Computed values

Formula; Space group; experiment; Theory; Remark; Formation energy [eV per atom]
trigonal Cd1 Cr1 F6 In1; P312, #149; -; hybrid DFT (HSE06); -; -2.5
NaGaSnO4; I-4; -; hybrid DFT (HSE06); -; -1.7
tetragonal Au2 Ge1 Mg1 O4; I-4, #82; -; DFT (r2SCAN); -; -1.1
γ-iron disilicide; -; FeSi2 (Cmce): formation enthalpy = -18.6 kcal/mol, or -0.269 eV/atom (298 K); RPA@PBEsol; doubtful: it includes the strain energy of another functional's geometry; -0.1
tetragonal Al1 Co1 Ru1 Ta1; P4mm, #99; -; PET-OMat-S (machine-learned potential); -; -0.5
cubic Al1 Ga1 N2 Y6; Fm-3m, #225; -; DFT (PBEsol); -; -1.0
orthorhombic Hf1 Pt4 Ta1; Pmmm, #47; -; DFT (PBEsol); -; -0.9
orthorhombic ordered TiGe0.5Si0.5; Pmma, #51; -; DFT (r2SCAN); -; -0.4
Hf2ZrRh6Ga3; Immm; -; DFT (r2SCAN); -; -1.0
orthorhombic ordered MoGe0.5Si1.5; Amm2, #38; -; rev-vdW-DF2; -; -0.3
tetragonal Ge1 S1 Y1; P4/nmm, #129; -; PET-MAD-S 1.6 (machine-learned potential); -; -1.6
trigonal As2 Cs1 Rb1 Zn2; P-3m1, #164; -; SevenNet-l3i5 (machine-learned potential); -; -0.5